Computed values

compound; case; theory; remark; result
bare Cu(111) slab; "In atom (in ClIn; bonded to Cl, and to 3 Cu of the surface) of reacted InCl3 (split into ClIn (on Cu) and 2 × Cl (on Cu)), surface coverage 1.14 nm⁻²"; r2SCAN+rVV10; other products may be lower; "bond length In-Cl 2.32 Å; shortest bond length In-Cu (to the surface) 2.57 Å; longest bond length In-Cu (to the surface) 2.63 Å; height above the adsorbate-free surface's top heavy atom 2.1 Å"
gaseous indium trichloride (InCl3); In atom (bonded to 3 Cl), isolated molecule; r2SCAN+rVV10; -; bond length In-Cl 2.30 Å